DFT-r2SCAN gives BaC<sub>2</sub>O<sub>4</sub>F<sub>2</sub> (Ccce, no. 68) a magnetic moment per atom of 0.0 μ_B/atom.
DFT-PBE gives tetragonal Eu1 Li2 Sb2 (#129) a formation energy of -0.8 eV/atom.
DFT-HSE06 predicts that PaCl<sub>4</sub>F (I4/m, no. 87) has a computed direct band gap of 4.04 eV.
r²SCAN+D4 gives P<sub>2</sub>H<sub>9</sub>Cl<sub>7</sub> (P1, no. 1) an atomic volume of 19 A^3/atom.
DFT-r2SCAN predicts that YGaSi (I-4m2, no. 119) has an atomic volume of 20 A^3/atom.
r²SCAN+U predicts that CuMn<sub>2</sub>F<sub>6</sub> (P2<sub>1</sub>/c, no. 14) has an atomic volume of 12 A^3/atom.
DFT-r2SCAN predicts that Sr<sub>3</sub>Nb<sub>4</sub>O<sub>12</sub> (P4/mmm, no. 123) has an atomic volume of 13 A^3/atom.
DFT-r2SCAN gives ZrTiB<sub>4</sub> (Pmmm, no. 47) a theoretical density of 5.34 g/cm^3, an energy above the lowest-energy combination of other phases of 40 meV/atom, a cohesive energy per atom of 6.91 eV/atom and a D(E<sub>F</sub>) of 0.12 per eV per atom.
r²SCAN+rVV10 gives Ra(PF6)2 (P-1) a magnetic moment per atom of 0.0 μ_B/atom.
DFT-r2SCAN gives La<sub>2</sub>AsTe (P6<sub>3</sub>/mmc, no. 194) a formation energy of -1.9 eV/atom.
r²SCAN+rVV10 predicts that WSeCl<sub>3</sub> (C2/m, no. 12) has a magnetic moment per atom of 0.0 μ_B/atom.
DFT-r2SCAN gives Lu2Ni9Zn8 (R-3m) a theoretical density of 9.22 g/cm^3, an energy above the lowest-energy combination of other phases of 5 meV/atom, a cohesive energy per atom of 3.61 eV/atom and a D(E<sub>F</sub>) of 0.49 per eV per atom.